| Compound | System | Functional | Remark | Result |
|---|---|---|---|---|
| non-crystalline ZnSnO3 | reaction Zn-O + H2 → Zn-H + H-O of one molecule with one Zn-O bond, at one 2.07 Å bond chosen for a low-energy saddle point, where the Zn under attack has 4 O neighbours and the leaving O has 3 Zn and 1 Sn, its other bonds lying at 97°, 111° and 125° to this one | PBE0-D3(BJ) on r2SCAN+rVV10 geometries | a learned potential made the glass | calculated Eg (Γ point, unreacted cell without the molecule) 3.16 eV; calculated Γ-point band gap of the supercell in the pre-reaction complex 3.14 eV |
| non-crystalline La2Si2O7 | reaction La-O + H2 → La-H + H-O of one molecule with one La-O bond, at a representative 2.64 Å La–O bond, with the attacked La coordinated by 8 O, and the leaving O by 1 Si and 3 La at 94°, 98° and 113° to that bond | PBE0-D3(BJ) on r2SCAN+rVV10 geometries | a learned potential made the glass; the attacked bond doesn't fully break | calculated Eg(Γ) at the transition state 5.85 eV; calculated supercell band gap at Γ in the product state 5.71 eV |
| borosilicate glass with four B to 15 Si (modelled as Si30B8O72) | reaction B-O + H2 → B-H + H-O of one molecule with one B-O bond, at one 1.36 Å bond picked as typical, with the attacked B bonded to 3 O, and the leaving O to 1 B and 1 Si at an angle of 125° to the bond | PBE0-D3(BJ) on r2SCAN+rVV10 geometries | the glass is a bond-switching model | calculated Eg (Γ point, unreacted cell without the molecule) 8.24 eV; calculated Γ-point band gap of the supercell in the pre-reaction complex 8.29 eV |
| non-crystalline La2O3 | reaction La-O + H2 → La-H + H-O of one molecule with one La-O bond, one reaction site selected for a low transition state, bond length 2.44 Å, 6 O on the attacked La, 4 La on the leaving O, angles to that bond at O of 90°, 119° and 137° | r2SCAN+rVV10 | a learned potential made the glass | calculated Eg (Γ point, unreacted cell without the molecule) 3.56 eV; calculated Γ-point band gap of the supercell in the pre-reaction complex 3.67 eV |